Q: What does LAK on r²SCAN geometries give for bulk ZnO (P63mc) in which boron occupies 2.78% of the zinc positions (impurity density 1.2×10²¹ cm⁻³) (neutral dopants arranged periodically, fixed undoped r2SCAN cell, without spin-orbit interaction) (remark: not checked against measurements)?
A: The electron–dopant scattering potential (rms matrix element × cell volume) for states 0.60 Å⁻¹ apart and 1.05 eV from the band edge is 50 eV Å³.

Task: estimate the r2SCAN meta-GGA result for GaAs (space group F-43m) doped with 3.4×10²⁰ cm⁻³ Sn occupying 1.56% of the Ga sublattice (neutral dopants arranged periodically, fixed undoped r2SCAN cell, without spin-orbit interaction) (remark: not checked against measurements).
Answer: electron–dopant scattering potential (rms matrix element × cell volume) for states 0.96 Å⁻¹ apart and 0.43 eV from the band edge 73 eV Å³

Task: estimate the TASK on r²SCAN geometries result for bulk InAs (F-43m) in which Si substitutes for 6.25% of the In (N_Si = 1.1×10²¹ cm⁻³) (non-SOC calculation, ordered array of charge-neutral dopants, undoped r2SCAN+rVV10 cell parameters) (remark: not checked against measurements).
Answer: electron–dopant scattering potential (rms matrix element × cell volume) for states 1.03 Å⁻¹ apart and 1.19 eV from the band edge 41 eV Å³

Q: What does r2SCAN meta-GGA give for crystalline InGaZnO4 (R3m) at a substitutional La doping level of 3.1×10²¹/cm³ (In-site fraction 25%) (periodically doped crystal, Ga and Zn segregated by layer, neutral dopants, cell held at the pristine r2SCAN size and shape, no spin-orbit interaction) (remark: not checked against measurements)?
A: The electron–dopant scattering potential (rms matrix element × cell volume) for states 1.12 Å⁻¹ apart and 2.69 eV from the band edge is 19 eV Å³.